{"compound": "B1 HfN", "system": "(001) in-plane biaxial strain of -1.2%", "method": "WC", "electronic DOS in a window of about ±0.2 eV centered on the Fermi energy [states/eV per atom]": 0.292, "average Fermi velocity [10⁵ m/s]": 11.17}
{"compound": "Hf3Ge2", "space_group": "P4/mbm", "system": "(110) in-plane biaxial strain of -1%", "method": "DFT-r2SCAN", "V/N [Å^3/atom]": 18.5}
{"compound": "Li5BiO", "space_group": "F-43m", "system": "at p = 8 GPa", "method": "DFT-PBEsol", "electron band mass [m₀]": 0.11}
{"compound": "HfZr4WN6", "space_group": "Pm", "method": "DFT (LDA)", "computed Eg [eV]": 0.00}
{"compound": "BN", "space_group": "Fmm2", "system": "-3.6% biaxial strain parallel to (010), zero out-of-plane strain", "method": "DFT (LDA)", "strain energy [meV atom⁻¹]": 87.67, "⟨σ∥⟩ (tension positive) [GPa]": -48.23}
{"compound": "hcp Mg", "space_group": "P63/mmc", "method": "DFT-PBE", "basal-plane ρλ [10⁻¹⁶ Ω m²]": 9.928, "product of resistivity and electron mean free path along the c direction [10⁻¹⁶ Ω m²]": 8.858}
{"compound": "Ge5Si", "space_group": "P-3m1", "system": "(0001) in-plane biaxial strain of -2%", "method": "DFT-PBEsol", "wavenumber of the lowest-lying optical phonon at the Brillouin zone centre (negative if imaginary) [cm⁻¹]": 38.25}
{"compound": "Hg2STe", "space_group": "P3m1", "system": "+1% biaxial strain in the (0001) plane", "method": "r²SCANh", "remark": "doubtful: the k-mesh, or the interpolation on it, may be too coarse", "computed lowest direct bandgap [eV]": 0.253}
{"compound": "Pt3S2Se4", "space_group": "P3m1", "system": "(0001) in-plane biaxial strain of +1.5%", "method": "DFT-PBEsol", "remark": "doubtful", "electronic DOS in a window of about ±0.2 eV centered on the Fermi energy [states/eV per atom]": 0.210}
{"compound": "Ba2ZrTiO6", "space_group": "P4/mmm", "system": "at 16 GPa", "method": "DFT-PBE", "remark": "doubtful", "electron band mass [m₀]": 0.64}
{"compound": "Al5N3As2", "space_group": "I-4m2", "method": "PET-OMat-S (machine-learned potential)", "elastic stiffness constant C44 [GPa]": 72.35, "Poisson's ratio (Voigt–Reuss–Hill average)": 0.317, "empirical Vickers hardness estimate [GPa]": 7.483, "polycrystalline P-wave velocity [km s⁻¹]": 7.089, "S-wave velocity of the polycrystalline material [km s⁻¹]": 3.668, "Debye temperature ΘD from the average sound velocity [K]": 498.7}
{"compound": "GaAlWO6", "space_group": "P-421m", "method": "HSE06@PBE", "computed lowest direct bandgap [eV]": 3.231}
{"compound": "Rb2CuBiF6", "space_group": "P4/mmm", "method": "PET-MAD-S 1.6 (machine-learned potential)", "elastic stiffness constant C44 [GPa]": 11.66}
{"compound": "ordered Hf1.5Ti1.5N2", "space_group": "R32", "method": "vdW-DF-cx", "remark": "doubtful: it includes the strain energy of another functional's geometry", "enthalpy of formation [eV atom⁻¹]": -1.75}
{"compound": "GeSi3", "space_group": "Pmn21", "system": "-0.75% biaxial strain in the (001) plane", "method": "GFN1-xTB (tight binding)", "electron band mass [m₀]": 0.32}
{"compound": "TiMo", "space_group": "Cmmm", "method": "DFT-r2SCAN", "electronic DOS in a window of about ±0.2 eV centered on the Fermi energy [states/eV per atom]": 1.147, "average Fermi velocity [10⁵ m/s]": 4.514}
{"compound": "Ti2Mo2CN", "space_group": "Imm2", "system": "(100) in-plane biaxial strain of +1.6%", "method": "DFT-PBEsol", "electronic DOS in a window of about ±0.2 eV centered on the Fermi energy [states/eV per atom]": 0.735, "strain energy [meV atom⁻¹]": 9.325, "⟨σ∥⟩ (tension positive) [GPa]": 7.502}
{"compound": "CdCo2O4", "space_group": "Fd-3m", "method": "PBE+U", "a-axis length [Å]": 8.442}
{"compound": "NaHgAs", "space_group": "P4/nmm", "method": "RPBE", "computed Eg [eV]": 0.00}
{"compound": "SnGeS3Se", "space_group": "P1", "system": "+3% biaxial strain in the (001) plane, other dimensions held", "method": "HSE06@PBE", "computed Eg [eV]": 2.94}
{"compound": "BaSrHf2O6", "space_group": "Amm2", "method": "DFT-PBEsol", "D_calc [g cm⁻³]": 8.109, "average nearest-neighbour interatomic distance [Å]": 2.186, "a-axis length [Å]": 7.842, "lattice parameter b [Å]": 3.221, "c-axis length [Å]": 10.99, "average of the 6 shortest interatomic distances from the Hf site [Å]": 2.107}
{"compound": "NaLiTaNbO6", "space_group": "C2", "system": "-0.5% uniaxial strain along [001]", "method": "DFT-PBE", "V/N [Å^3/atom]": 13.3}
{"compound": "rock-salt HfC", "space_group": "Fm-3m", "method": "DFT-PBEsol", "V/N [Å^3/atom]": 12.2}
{"compound": "Li2TaNbO6", "space_group": "Pmm2", "method": "SevenNet-l3i5 (machine-learned potential)", "remark": "without LO-TO splitting", "highest Γ-point phonon frequency [cm⁻¹]": 849}
{"compound": "TiMoAl", "space_group": "F-43m", "method": "DFT-r2SCAN", "a-axis length [Å]": 6.090, "D_calc [g cm⁻³]": 5.023, "average nearest-neighbour interatomic distance [Å]": 2.637}
{"compound": "SnSi5C6", "space_group": "C2", "system": "at p = 20 GPa", "method": "HSE06@PBE", "computed lowest direct bandgap [eV]": 2.350}
{"compound": "CdInAlO4", "space_group": "Imma", "method": "DFT-PBE", "V/N [Å^3/atom]": 12.5}
{"compound": "L12 Pd3Fe", "space_group": "Pm-3m", "method": "DFT-r2SCAN", "V/N [Å^3/atom]": 14.4}
{"compound": "CrNbCN", "space_group": "R3m", "method": "PET-OMat-S (machine-learned potential)", "V/N [Å^3/atom]": 10.1}
{"compound": "ordered Hf0.5Zr0.5O2", "space_group": "Pc", "system": "(100) in-plane biaxial strain of +1%", "method": "DFT-PBE", "a-axis length [Å]": 5.044, "lattice parameter b [Å]": 5.347, "c-axis length [Å]": 5.156, "D_calc [g cm⁻³]": 7.970, "average nearest-neighbour interatomic distance [Å]": 2.068, "minimum first-shell distance around Zr [Å]": 2.048}
{"compound": "ZrTeS5", "space_group": "Amm2", "method": "MACE-MPA-0 (machine-learned potential)", "remark": "without LO-TO splitting", "highest Γ-point phonon frequency [cm⁻¹]": 469}
{"compound": "Y2InGaSe6", "space_group": "P-6m2", "system": "at 4 GPa", "method": "DFT-PBEsol", "a-axis length [Å]": 4.333, "c-axis length [Å]": 15.63, "D_calc [g cm⁻³]": 5.461, "average nearest-neighbour interatomic distance [Å]": 2.596, "minimum first-shell distance around Ga [Å]": 2.483, "maximum distance from Ga to its first-shell neighbors [Å]": 2.502}